Compound; Symmetry; System; Theory; Remark; Result
ZnCu2CaO4; P42/mmc; -; r²SCAN; -; bulk modulus B0 160 GPa
Bi2Ge2O7; Fd-3m; -; SCAN; -; "shear modulus of elasticity 86 GPa; Young's modulus (Y) 225 GPa"
V3BO; Cmcm; -; GGA-PBEsol; -; "crystal density 6.14 g/cm³; decomposition energy ΔEd (compound minus competing phases) 72 meV per atom; DOS at the Fermi level 0.62 per eV per atom"
Nb3Pd4C3; I4/mmm; -; r²SCAN; -; cell volume per atom 14 Å3/atom
VEuNd2Se6; P21212; -; r²SCAN; -; cell volume per atom 25 Å3/atom
AgCaAs; Pnma; -; r2SCAN+rVV10; -; "shear modulus of elasticity 41 GPa; Young's modulus (Y) 102 GPa"
HfFeZn2; R3m; -; r²SCAN; -; heat of formation -0.2 eV/atom
Zn9Be2Mn2As2Te10; P-4m2; (100) surface; r2SCAN+rVV10; -; surface energy per unit area 0.6 J m⁻²
Be2WC2; P63/mmc; -; r²SCAN; -; "shear modulus of elasticity 271 GPa; Young's modulus (Y) 620 GPa"
NaCu2ScF8; C2/m; -; r2SCAN+U; -; bulk modulus B0 55 GPa
TiSrO; P-1; -; r²SCAN; -; "crystal density 4.83 g/cm³; decomposition energy ΔEd (compound minus competing phases) 73 meV per atom; cohesive energy (E_coh) 5.04 eV/atom; DOS at the Fermi level 0.32 per eV per atom"
GeReO4; C2/m; -; r²SCAN; -; cell volume per atom 10 Å3/atom
ThMnFeGa2; I-4m2; -; r²SCAN; -; "crystal density 8.61 g/cm³; decomposition energy ΔEd (compound minus competing phases) 121 meV per atom; cohesive energy (E_coh) 4.24 eV/atom; DOS at the Fermi level 0.60 per eV per atom"
GaMgLaTe4; I-4; -; r2SCAN+rVV10; -; net spin moment 0.0 μB per atom
Zn4HgSe5; P21; light: lamp, lifetime: 1, gap: HSE06, bands: semilocal, electron mobility: 410, hole mobility: 23, shift: 0.12; a photovoltaic cell's simulation (drift-diffusion from r2SCAN+rVV10 and HSE06, with an input set by hand); with an input set by hand; "light-to-electricity conversion efficiency under the lamp 24.9 %; Voc (lamp illumination) 0.98 V; short-circuit responsivity under the lamp spectrum 318 mA/W; FF under lamp light 80 %"
MnCoZn2O4; Pm; -; r2SCAN+U; -; calculated electronic band gap 1.0 eV